Formula; Case; Theory; Remark; Result
bare (0001) face of ruthenium; "reaction [C5H7O2]* + Ru(PhEt)(Et-chd) → [C5H7O2]Ru(PhEt)* + Et-chd (Ru(PhEt)(Et-chd) = (1-ethyl-1,4-cyclohexadiene)(ethylbenzene)ruthenium) at a full inhibitor layer of acetylacetone (enol) (bound by Hacac → C5H7O2* + ½ H2; 2.5 per nm²), less one molecule per cell,, cell footprint 1.57 nm²"; r2SCAN+rVV10; "not checked against measurements; from a constrained structure, not a true saddle; the constraint may raise the top; the true top may be higher"; "energy of the transition state with respect to the separated reactants 1.14 eV; ΔE‡ (from the adsorbed state) 2.43 eV"
amorphous SiOₓ with x = 1.75 (modelled as Si40O70); reaction Si-Si + H2O → Si-OH + H-Si of one molecule with one Si-Si bond, mean over 3 typical bonds; r2SCAN+rVV10; "barely checked against measurements; the glass is a bond-switching model; probably about 0.2 eV too low, to judge by coupled cluster on molecules; many such bonds gave no path"; "E(TS) − E(free molecule) − E(empty glass) 1.65 eV; barrier height from the molecule's lowest-energy configuration adjacent to the bond 1.97 eV"
amorphous SiO2 with 4.1 OH per nm²; "reaction WF6 → WF5* + F* at a full inhibitor layer of bis(dimethylamino)dimethylsilane (bound by SiMe2(NMe2)2 + H* → SiC4H12N* + C2H7N; 2.1 per nm²), 1.45 nm² cell"; HSE06-D3(BJ)//r2SCAN+rVV10; "not checked against measurements; an unconfirmed saddle; one patch of a glass that a learned potential made; the slab has a lower form"; "energy of the transition state with respect to the separated reactants 1.28 eV; ΔE‡ (from the adsorbed state) 1.74 eV; change in transition-state energy due to the inhibitor (inhibited − uninhibited, most favorable site on each) 0.85 eV"
amorphous HfO2 film surface with an areal OH density of 6.7/nm²; "reaction O-H* + HfCl4 → O-HfCl3* + HCl at a full inhibitor layer of hexanethiol (bound by HexSH + OH* → C6H13S* + H2O; 4.2 per nm²), cell footprint 1.19 nm²"; ωB97M-V//r2SCAN+rVV10; "not checked against measurements; from a constrained structure, not a true saddle; one patch of a glass that a learned potential made; the true top may be higher"; "energy of the transition state with respect to the separated reactants 0.31 eV; ΔE‡ (from the adsorbed state) 1.31 eV; change in transition-state energy due to the inhibitor (inhibited − uninhibited, most favorable site on each) 1.91 eV"
bare (111) face of copper; "reaction [C4H10O3P]* + Ru(dmbd)(CO)3 → [C4H10O3P]Ru(dmbd)(CO)2* + CO (Ru(dmbd)(CO)3 = tricarbonyl(2,3-dimethylbutadiene)ruthenium) at a full inhibitor layer of butylphosphonic acid (bound by BuPO3H2 → PC4H10O3* + ½ H2; 5.4 per nm²), cell footprint 1.48 nm²"; r2SCAN+rVV10; "not checked against measurements; from a constrained structure, not a true saddle"; "energy of the transition state with respect to the separated reactants 5.41 eV; ΔE‡ (from the adsorbed state) 5.84 eV"
bare (110) face of molybdenum; "reaction Ru(EtCp)2 → C14H17Ru* + H* (by C-H scission; Ru(EtCp)2 = bis(ethylcyclopentadienyl)ruthenium) at a full inhibitor layer of butanethiol (bound by BuSH → C4H9S* + ½ H2; 5.9 per nm²), less one molecule per cell,, cell footprint 1.54 nm²"; r2SCAN+rVV10; "not checked against measurements; an unconfirmed saddle; the inhibitors move aside, over an unknown barrier"; "energy of the transition state with respect to the separated reactants 1.15 eV; ΔE‡ (from the adsorbed state) 1.84 eV; change in transition-state energy due to the inhibitor (inhibited − uninhibited, most favorable site on each) 4.24 eV"
OH-terminated a-Ta2O5 (4.7 groups/nm²) following O–H* + Ru(C5H4C2H5)2(g) → O–Ru(C5H4C2H5)* + C5H5C2H5(g); reaction Ru(EtCp)* + H2 → RuH* + EtCpH, cell footprint 1.27 nm²; r2SCAN+rVV10; "not checked against measurements; a lower path may exist; one patch of a glass that a learned potential made; the saddle covers only part of the step; the slab has a lower form"; energy of the transition state with respect to the separated reactants 0.85 eV
amorphous Al2O3 film surface with an areal OH density of 7.2/nm²; "reaction [C5H7O2]* + Mo(NtBu)2(NMe2)2 → NMe2* + [C5H7O2]Mo(NtBu)2(NMe2) (Mo(NtBu)2(NMe2)2 = bis(tert-butylimido)bis(dimethylamido)molybdenum) at a full inhibitor layer of acetylacetone (enol) (bound by Hacac + OH* → C5H7O2* + H2O; 3.6 per nm²), cell footprint 1.11 nm²"; HSE06-D3(BJ)//r2SCAN+rVV10; "not checked against measurements; a lower path may exist; from a constrained structure, not a true saddle; one patch of a glass that a learned potential made; the slab has a lower form"; energy of the transition state with respect to the separated reactants 5.72 eV
TiN (100), bare; "reaction [C4H10O3P]* + Mo(PhEt)2 → [C4H10O3P]Mo(PhEt)* + PhEt (Mo(PhEt)2 = bis(ethylbenzene)molybdenum) at a full inhibitor layer of butylphosphonic acid (bound by BuPO3H2 → PC4H10O3* + ½ H2; 5.6 per nm²), less one molecule per cell,, cell footprint 1.78 nm²"; rev-vdW-DF2//r2SCAN+rVV10; "not checked against measurements; from a constrained structure, not a true saddle; its electronic state is in doubt"; "energy of the transition state with respect to the separated reactants 5.30 eV; ΔE‡ (from the adsorbed state) 5.80 eV"
monoclinic ZrO2(-111), hydroxylated (4.5 bridging OH per nm²); "reaction O-[C3H9Si]* + Hf(NMe2)4 → O-Hf(NMe2)3* + [C3H9Si]NMe2 (Hf(NMe2)4 = tetrakis(dimethylamido)hafnium) at a full inhibitor layer of (dimethylamino)trimethylsilane (bound by SiMe3(NMe2) + H* → SiC3H9* + C2H7N; 3.0 per nm²), cell footprint 1.33 nm²"; ωB97M-V//r2SCAN+rVV10; "not checked against measurements; from a constrained structure, not a true saddle"; "energy of the transition state with respect to the separated reactants 3.27 eV; ΔE‡ (from the adsorbed state) 4.06 eV"
amorphous Si3N4 with 4.3 NH2 and 4.3 NH per 100 Å² of surface; "reaction [C4H11N]* + HfCl4 → [C4H11N]·HfCl4 at a full inhibitor layer of butylamine (bound by BuNH2 → C4H11N*; 1.7 per nm²), less one molecule per cell,, cell footprint 1.16 nm²"; HSE06-D3(BJ)//r2SCAN+rVV10; "not checked against measurements; its edge-sharing tetrahedra may be unusually reactive; one patch of a glass that a learned potential made; the reference layer relaxed to a lower form; the slab has a lower form"; "energy of the transition state with respect to the separated reactants -0.58 eV; ΔE‡ (from the adsorbed state) 2.36 eV; reaction energy before product desorption, relative to the separated reactants -0.72 eV; energy of the separated products relative to the separated reactants 0.79 eV"
bare W(110); "reaction Ru(tmm)(CO)3 → Ru(tmm)(CO)2* + CO* (Ru(tmm)(CO)3 = tricarbonyl(trimethylenemethane)ruthenium) at a full inhibitor layer of (dimethylamino)trimethylsilane (bound by SiMe3(NMe2) → SiC5H14N* + ½ H2; 2.0 per nm²), 1.48 nm² cell"; rev-vdW-DF2//r2SCAN+rVV10; "not checked against measurements; the inhibitors move aside, over an unknown barrier; the top may be a constrained point on the way into the layer"; "energy of the transition state with respect to the separated reactants 1.32 eV; change in transition-state energy due to the inhibitor (inhibited − uninhibited, most favorable site on each) 6.24 eV"